Calculated properties

crystal  space group  functional  result
strontium sulfate  Cmcm  r²SCAN  nearest-neighbour S–O distance 1.48 Å; nearest-neighbour Sr–O distance 2.51 Å
Co₂NiPd  P4/nmm  r²SCAN  closest Co–Co contact distance 2.43 Å; nearest-neighbour Co–Ni distance 2.48 Å; closest Pd–Pd contact distance 2.57 Å
FeNi9Si2  P4/mmm  r²SCAN  closest Ni–Ni contact distance 2.44 Å; nearest-neighbour Ni–Si distance 2.45 Å; nearest-neighbour Fe–Ni distance 2.47 Å
La8In2Ga  Immm  r²SCAN  nearest-neighbour La–Ga distance 3.11 Å; closest La–La contact distance 3.31 Å; nearest-neighbour La–In distance 3.37 Å
Sr₅In  Cmmm  r²SCAN  nearest-neighbour Sr–In distance 3.72 Å; closest Sr–Sr contact distance 3.77 Å
La₂Ce₃YN₆  C2/m  r²SCAN  nearest-neighbour Ce–N distance 2.47 Å; nearest-neighbour Y–N distance 2.51 Å; nearest-neighbour La–N distance 2.63 Å
CuMgPtO₄  Imma  r²SCAN  nearest-neighbour Cu–O distance 1.89 Å; nearest-neighbour Pt–O distance 2.01 Å; nearest-neighbour Mg–O distance 2.06 Å
Cs3La2AcSe6  C2/m  r2SCAN+rVV10  nearest-neighbour La–Se distance 3.04 Å; nearest-neighbour Ac–Se distance 3.11 Å; nearest-neighbour Cs–Se distance 3.60 Å
K₃CuCd₂F₉  C2/m  r2SCAN+U  nearest-neighbour Cu–F distance 1.89 Å; nearest-neighbour Cd–F distance 2.19 Å; nearest-neighbour K–F distance 2.67 Å
SrNi2TeO6  R3  r2SCAN+U  nearest-neighbour Te–O distance 1.95 Å; nearest-neighbour Ni–O distance 2.00 Å; nearest-neighbour Sr–O distance 2.37 Å
Sr₄Au₂O  I4/mmm  r²SCAN  nearest-neighbour Sr–O distance 2.47 Å; nearest-neighbour Sr–Au distance 3.15 Å
Cs₄PbO₃  P2₁  r2SCAN+rVV10  nearest-neighbour Pb–O distance 2.16 Å; nearest-neighbour Cs–O distance 2.74 Å
La₂AuGa₁₂  P4/nbm  r²SCAN  closest Ga–Ga contact distance 2.45 Å; nearest-neighbour Au–Ga distance 2.61 Å; nearest-neighbour La–Ga distance 3.30 Å
Ca₄AgInN₂  Amm2  r²SCAN  nearest-neighbour Ca–N distance 2.37 Å; nearest-neighbour Ag–In distance 2.79 Å
CaScPt  P4/nmm  r²SCAN  nearest-neighbour Sc–Pt distance 2.71 Å; nearest-neighbour Ca–Pt distance 3.17 Å
W₂CrMn₅B₂  P4/mbm  r²SCAN  nearest-neighbour Mn–B distance 2.11 Å; nearest-neighbour Cr–Mn distance 2.45 Å; nearest-neighbour W–B distance 2.49 Å
K₂Cd₂PoO₆  C2/m  r²SCAN  nearest-neighbour Po–O distance 2.07 Å; nearest-neighbour Cd–O distance 2.32 Å; nearest-neighbour K–O distance 2.73 Å
KOsSbO6  Imma  r²SCAN  nearest-neighbour Os–O distance 1.90 Å; nearest-neighbour Sb–O distance 1.96 Å; nearest-neighbour K–O distance 2.95 Å
Mo₂CrIr₅  Amm2  r²SCAN  nearest-neighbour Cr–Ir distance 2.66 Å; nearest-neighbour Mo–Ir distance 2.68 Å; closest Ir–Ir contact distance 2.69 Å
AgNi₂VS₄  P4̄2m  r²SCAN  nearest-neighbour V–S distance 2.21 Å; nearest-neighbour Ni–S distance 2.22 Å; nearest-neighbour Ag–S distance 2.55 Å
Ag₅Al₄  C2/m  r²SCAN  nearest-neighbour Ag–Al distance 2.72 Å
BaPd3In  Imma  r²SCAN  nearest-neighbour Pd–In distance 2.66 Å; closest Pd–Pd contact distance 2.71 Å; nearest-neighbour Ba–Pd distance 3.37 Å
C₂₂H₁₈CuN₁₀O₁₄S₄  P1̄  r2SCAN+rVV10  nearest-neighbour C–H distance 1.08 Å; nearest-neighbour O–N distance 1.22 Å; nearest-neighbour C–O distance 1.26 Å; nearest-neighbour C–N distance 1.30 Å; closest C–C contact distance 1.37 Å; nearest-neighbour C–S distance 1.72 Å
Li₃NpGe₂Se₆  C2/m  r²SCAN  nearest-neighbour Li–Se distance 2.73 Å; nearest-neighbour Ge–Se distance 2.76 Å; nearest-neighbour Np–Se distance 2.80 Å
Hf₄C₂As  Cmcm  r²SCAN  nearest-neighbour Hf–C distance 2.26 Å; nearest-neighbour Hf–As distance 2.63 Å
HfCrAs  P-62m  r²SCAN  nearest-neighbour Cr–As distance 2.50 Å; nearest-neighbour Hf–As distance 2.76 Å
Ga₂Te₂S  Cc  r2SCAN+rVV10  nearest-neighbour Ga–S distance 2.36 Å; nearest-neighbour Ga–Te distance 2.54 Å
In₂Sn₅Bi₂  C2/m  r2SCAN+rVV10  nearest-neighbour In–Sn distance 3.10 Å; nearest-neighbour Sn–Bi distance 3.15 Å
Zr5Ru6Zn  Immm  r²SCAN  nearest-neighbour Zr–Ru distance 2.69 Å; nearest-neighbour Ru–Zn distance 2.80 Å
NaIn₂MoF₈  C2/m  r2SCAN+U  nearest-neighbour Mo–F distance 2.05 Å; nearest-neighbour In–F distance 2.11 Å; nearest-neighbour Na–F distance 2.26 Å
HfIrPdIn  F-43m  r²SCAN  nearest-neighbour Hf–Ir distance 2.82 Å; nearest-neighbour Hf–Pd distance 2.82 Å; nearest-neighbour Ir–In distance 2.82 Å
IrIn₂SnBr  P4/mmm  r2SCAN+rVV10  nearest-neighbour Ir–Sn distance 2.50 Å; nearest-neighbour Ir–In distance 2.60 Å; nearest-neighbour In–Br distance 3.60 Å